Formula  System  Method  Remark  Base-10 logarithm of the oxidized-Cu-to-SiO$_{2}$ uptake rate ratio at 150 °C
native copper oxide, modeled as Cu$_{2}$O(100) with 5.6 bridging OH groups per nm², versus amorphous SiO$_{2}$ with 4.1 OH groups per nm²  initial uptake of tricarbonyl(trimethylenemethane)ruthenium after the inhibitor acetylacetone (enol) (100 Pa; a full layer wherever it stays), precursor pressure at the surface 10 Pa  transition-state theory on r²SCAN+rVV10 (no better than guessing on published processes)  this method missed its lab check on sticking probabilities; first steps on ideal surfaces, not a film's selectivity; one patch of a glass that a learned potential made; the reference surface relaxed to a lower form; the slab has a lower form; this approach missed its lab check on selectivity; uptake on oxidised Cu is rough  -19.6